Simulation summary

With r2SCAN, we obtain for CsCl-type RuAl (ε_biax = -3% in the (001) plane) a resistivity times mean free path, ρλ (in the basal plane) of 5.339 10⁻¹⁶ Ω m², a resistivity times mean free path, ρλ (along c) of 5.717 10⁻¹⁶ Ω m², an energy relative to the unstrained cell of 29.13 meV/atom and a mean in-plane stress, positive in tension of -12.05 GPa.
With BLYP, we obtain for IrAg (#187) a resistivity times mean free path, ρλ (in the basal plane) of 6.054 10⁻¹⁶ Ω m² and a resistivity times mean free path, ρλ (along c) of 17.30 10⁻¹⁶ Ω m².
With PBEsol, we obtain for RuCu (P-6m2) a resistivity times mean free path, ρλ (in the basal plane) of 4.171 10⁻¹⁶ Ω m² and a resistivity times mean free path, ρλ (along c) of 5.776 10⁻¹⁶ Ω m².
Calculations on HfCd₃ (#139) with PBEsol yield a resistivity times mean free path, ρλ (in the basal plane) of 12.99 10⁻¹⁶ Ω m² and a resistivity times mean free path, ρλ (along c) of 10.20 10⁻¹⁶ Ω m².
Calculations on body-centered tetragonal In (under 0.5 GPa pressure) with PBE yield a resistivity times mean free path, ρλ (in the basal plane) of 7.225 10⁻¹⁶ Ω m² and a resistivity times mean free path, ρλ (along c) of 7.819 10⁻¹⁶ Ω m².
With r2SCAN, we obtain for NiAs-type SnCu a resistivity times mean free path, ρλ (in the basal plane) of 8.619 10⁻¹⁶ Ω m² and a resistivity times mean free path, ρλ (along c) of 10.18 10⁻¹⁶ Ω m².
With PBEsol, we obtain for WMoN (R3m) (on the lattice of TaMoN) a resistivity times mean free path, ρλ (in the basal plane) of 9.446 10⁻¹⁶ Ω m² and a resistivity times mean free path, ρλ (along c) of 13.93 10⁻¹⁶ Ω m².
Calculations on fcc Ir (#225) (ε_biax = -3% in the (001) plane) with PBE yield a resistivity times mean free path, ρλ (in the basal plane) of 3.740 10⁻¹⁶ Ω m² and a resistivity times mean free path, ρλ (along c) of 3.236 10⁻¹⁶ Ω m².
With PBEsol, we obtain for ε-TiH2 (I4/mmm) (at 5 GPa) a resistivity times mean free path, ρλ (in the basal plane) of 15.81 10⁻¹⁶ Ω m² and a resistivity times mean free path, ρλ (along c) of 13.73 10⁻¹⁶ Ω m².
With r2SCAN, we obtain for PtAg (#141) a resistivity times mean free path, ρλ (in the basal plane) of 16.81 10⁻¹⁶ Ω m² and a resistivity times mean free path, ρλ (along c) of 12.15 10⁻¹⁶ Ω m².
With PBEsol, we obtain for W₂GeSi₃ (#99) a resistivity times mean free path, ρλ (in the basal plane) of 50.36 10⁻¹⁶ Ω m², a resistivity times mean free path, ρλ (along c) of 37.07 10⁻¹⁶ Ω m², a Poisson's ratio (Hill average) of 0.173, a longitudinal speed of sound in a polycrystal of 6.652 km/s, a transverse speed of sound in a polycrystal of 4.184 km/s and an elastic Debye temperature of 572.4 K.
Calculations on CaC2-type YC₂ with PBEsol yield a resistivity times mean free path, ρλ (in the basal plane) of 11.84 10⁻¹⁶ Ω m² and a resistivity times mean free path, ρλ (along c) of 8.155 10⁻¹⁶ Ω m².
Calculations on Nb (#229) (ε_biax = +0.75% in the (001) plane) with optB86b-vdW yield a resistivity times mean free path, ρλ (in the basal plane) of 3.876 10⁻¹⁶ Ω m² and a resistivity times mean free path, ρλ (along c) of 3.797 10⁻¹⁶ Ω m².
Calculations on ε-ZrH2 (I4/mmm) (at 16 GPa) with PBEsol yield a resistivity times mean free path, ρλ (in the basal plane) of 19.22 10⁻¹⁶ Ω m² and a resistivity times mean free path, ρλ (along c) of 17.20 10⁻¹⁶ Ω m².
With r2SCAN, we obtain for PtAg2 (P-3m1) (on the lattice of PtCu2) a resistivity times mean free path, ρλ (in the basal plane) of 7.109 10⁻¹⁶ Ω m² and a resistivity times mean free path, ρλ (along c) of 11.11 10⁻¹⁶ Ω m².
With r2SCAN, we obtain for cubic TaC (ε_biax = +1% in the (001) plane) a resistivity times mean free path, ρλ (in the basal plane) of 7.090 10⁻¹⁶ Ω m², a resistivity times mean free path, ρλ (along c) of 7.066 10⁻¹⁶ Ω m², an energy relative to the unstrained cell of 5.867 meV/atom and a mean in-plane stress, positive in tension of 8.272 GPa.
With PBE, we obtain for rock-salt ScS (Fm-3m) (+2% biaxial strain in the (111) plane) a resistivity times mean free path, ρλ (in the basal plane) of 8.907 10⁻¹⁶ Ω m² and a resistivity times mean free path, ρλ (along c) of 8.748 10⁻¹⁶ Ω m².
With PBEsol, we obtain for NiCuAl₂ (#123) (in the unit cell of RuCuAl₂) a resistivity times mean free path, ρλ (in the basal plane) of 9.954 10⁻¹⁶ Ω m² and a resistivity times mean free path, ρλ (along c) of 11.46 10⁻¹⁶ Ω m².
With PBEsol, we obtain for HfZrAlN₃ (#107) a resistivity times mean free path, ρλ (in the basal plane) of 9.700 10⁻¹⁶ Ω m², a resistivity times mean free path, ρλ (along c) of 65.65 10⁻¹⁶ Ω m², a Poisson's ratio (Hill average) of 0.207, a longitudinal speed of sound in a polycrystal of 7.678 km/s, a transverse speed of sound in a polycrystal of 4.666 km/s and an elastic Debye temperature of 695.6 K.
With PBEsol, we obtain for CuTiS₂ (#164) a resistivity times mean free path, ρλ (in the basal plane) of 9.055 10⁻¹⁶ Ω m² and a resistivity times mean free path, ρλ (along c) of 34.02 10⁻¹⁶ Ω m².
Calculations on HfVMoC₂ (#160) with PBEsol yield a resistivity times mean free path, ρλ (in the basal plane) of 16.40 10⁻¹⁶ Ω m², a resistivity times mean free path, ρλ (along c) of 17.98 10⁻¹⁶ Ω m², a Poisson's ratio (Hill average) of 0.254, a longitudinal speed of sound in a polycrystal of 6.597 km/s, a transverse speed of sound in a polycrystal of 3.791 km/s and an elastic Debye temperature of 550.5 K.
With r2SCAN, we obtain for body-centered cubic Mo (+1.6% biaxial (001) strain at constant perpendicular cell length) a resistivity times mean free path, ρλ (in the basal plane) of 6.607 10⁻¹⁶ Ω m², a resistivity times mean free path, ρλ (along c) of 6.494 10⁻¹⁶ Ω m², an energy relative to the unstrained cell of 15.76 meV/atom and a mean in-plane stress, positive in tension of 9.622 GPa.
With r2SCAN, we obtain for hcp Y (P63/mmc) (+0.5% biaxial strain in the (0001) plane) a resistivity times mean free path, ρλ (in the basal plane) of 17.00 10⁻¹⁶ Ω m², a resistivity times mean free path, ρλ (along c) of 6.398 10⁻¹⁶ Ω m², an energy relative to the unstrained cell of 0.422 meV/atom and a mean in-plane stress, positive in tension of 0.467 GPa.
Calculations on beta-Sn with r2SCAN yield a resistivity times mean free path, ρλ (in the basal plane) of 8.207 10⁻¹⁶ Ω m² and a resistivity times mean free path, ρλ (along c) of 9.591 10⁻¹⁶ Ω m².